{"formula": "ordered Sn0.5Ge0.5S0.5Se0.5", "sg": "P2_1/m, no. 11", "case": "-1.5% biaxial strain in the (001) plane, other dimensions held", "xc": "rev-vdW-DF2", "mean distance to the nearest neighbour [Å]": 2.556, "shortest distance from Ge to its first shell of neighbours [Å]": 2.455, "longest distance from Ge to its first shell of neighbours [Å]": 2.628}
{"formula": "Al3Ta3N8", "sg": "R-3m, no. 166", "case": "on the lattice of Al3V3N8", "xc": "GGA-PBE", "mean distance to the nearest neighbour [Å]": 1.925, "mean distance from the Ta site to its first shell of neighbours [Å]": 1.954}
{"formula": "stannous selenide (SnSe)", "case": "2D sheet, +2% biaxial strain in its plane", "xc": "GGA-PBEsol", "mean distance to the nearest neighbour [Å]": 2.685, "height between the outermost atoms [Å]": 2.697, "shortest distance from Sn to its first shell of neighbours [Å]": 2.685, "longest distance from Sn to its first shell of neighbours [Å]": 3.207}
{"formula": "LuAl3O6", "sg": "R3, no. 146", "case": "+1.6% uniaxial strain along [1-100], other dimensions held", "xc": "GGA-PBE", "mean distance to the nearest neighbour [Å]": 1.922, "shortest distance from Al to its first shell of neighbours [Å]": 1.872, "longest distance from Al to its first shell of neighbours [Å]": 2.040}
{"formula": "CaScGa8", "sg": "C2/m, no. 12", "case": "on the lattice of BaScGa8", "xc": "GGA-PBEsol", "mean distance to the nearest neighbour [Å]": 2.653, "mean distance from the Ca site to its 20 nearest neighbours [Å]": 3.547}
{"formula": "Sn4As", "sg": "I4/mmm, no. 139", "case": "on the lattice of Bi4As", "xc": "GGA-PBE", "remark": "doubtful", "mean distance to the nearest neighbour [Å]": 3.229}
{"formula": "Ca2TiTaO6", "sg": "P4/mmm, no. 123", "case": "on the lattice of Sr2TiTaO6", "xc": "GGA-PBEsol", "mean distance to the nearest neighbour [Å]": 2.108, "mean distance from the Ca site to its 12 nearest neighbours [Å]": 2.811}
{"formula": "marcasite-type ruthenium diantimonide", "case": "+2.4% biaxial strain in the (001) plane, other dimensions held", "xc": "GGA-PBE", "mean distance to the nearest neighbour [Å]": 2.714, "shortest distance from Ru to its first shell of neighbours [Å]": 2.714, "longest distance from Ru to its first shell of neighbours [Å]": 2.716}
{"formula": "dicobalt germanide (Co2Ge)", "sg": "Pnma, no. 62", "case": "-2.25% uniaxial strain along [100], other dimensions held", "xc": "GGA-PBE", "mean distance to the nearest neighbour [Å]": 2.367, "shortest distance from Co to its first shell of neighbours [Å]": 2.350, "longest distance from Co to its first shell of neighbours [Å]": 2.745}
{"formula": "α-elemental iron", "xc": "GGA-PBEsol", "mean distance to the nearest neighbour [Å]": 2.412, "lattice constant a [Å]": 2.785, "mean distance from the Fe site to its 8 nearest neighbours [Å]": 2.412, "expt.": "a = 2.86 Å (bcc, 298 K)"}
{"formula": "SiSI2", "sg": "C2/m", "case": "+3% uniaxial strain along [010], other dimensions held", "xc": "rVV10", "mean distance to the nearest neighbour [Å]": 2.444, "shortest distance from S to its first shell of neighbours [Å]": 2.072, "longest distance from S to its first shell of neighbours [Å]": 2.072}
{"formula": "ordered AlTe0.375Se0.375S0.25", "sg": "Pm, no. 6", "case": "on the lattice of Ga8Te3Se3S2", "xc": "PBE+D3(BJ)", "mean distance to the nearest neighbour [Å]": 2.453, "mean distance from the Al site to its 4 nearest neighbours [Å]": 2.519}
{"formula": "NaCr2O4", "sg": "I41/amd", "case": "on the lattice of NaMo2O4", "xc": "GGA-PBEsol", "mean distance to the nearest neighbour [Å]": 1.970, "mean distance from the Cr site to its 6 nearest neighbours [Å]": 2.016}
{"formula": "BaHfO2S", "sg": "P4/mmm", "case": "on the lattice of PbHfO2S", "xc": "r²SCAN", "mean distance to the nearest neighbour [Å]": 2.324, "mean distance from the Ba site to its 12 nearest neighbours [Å]": 3.159}
{"formula": "ordered Cd0.5Zn0.5GeO3", "sg": "R3, no. 146", "case": "on the lattice of CdZnSn2O6", "xc": "GGA-PBE", "mean distance to the nearest neighbour [Å]": 2.001, "mean distance from the Ge site to its 6 nearest neighbours [Å]": 2.012}
{"formula": "Hf5Co4Ni", "sg": "P4/mmm, no. 123", "case": "+3% biaxial strain in the (001) plane, other dimensions held", "xc": "GGA-PBEsol", "mean distance to the nearest neighbour [Å]": 2.743, "shortest distance from Co to its first shell of neighbours [Å]": 2.738, "longest distance from Co to its first shell of neighbours [Å]": 2.749}